First-principles data

Crystal, Space group, Case, Functional, Result, experimental value
Zr5MnAl3, P63/mcm, -, r²SCAN, D_calc 5.57 g/cc; ΔE vs. competing phases 133 meV/atom; cohesive energy of the solid 5.01 eV/atom; Fermi-level density of states 0.61 per eV per atom, -
TiAl3, "I4/mmm, tetragonal", -, r²SCAN, D_calc 3.43 g/cc; ΔE vs. competing phases -68 meV/atom; cohesive energy of the solid 4.30 eV/atom; Fermi-level density of states 0.31 per eV per atom, "TiAl3 (D0_22, I4/mmm): density = 3.369 g/cm³"
Ca2Y2HfCO2N2, "I4/mmm, tetragonal", -, r²SCAN, net magnetization 0.00 μB per atom, -
Li2CoN, "P-3m1, trigonal", -, "r2SCAN, with faces that a learned potential relaxed and DFT didn't", "nanoparticle formation energy ΔEf at a size of 5 nm, using slab models relaxed only with a machine-learned interatomic potential -0.307 eV/atom", -
MnAlSi, P4/nmm, (112) surface, r²SCAN, surface energy σ 1.68 J m-2, -
In2Zr9N8, "P-3m1, trigonal", -, r²SCAN, net magnetization 0.00 μB per atom, -
CoZn3, "Pm-3m, cubic", -, r2SCAN+rVV10, atomic volume 12.5 Å³ per atom, -
PdSi9, "R-3m, rhombohedral", -, GGA-PBEsol, D_calc 3.06 g/cc; ΔE vs. competing phases 56 meV/atom; Fermi-level density of states 0.15 per eV per atom, -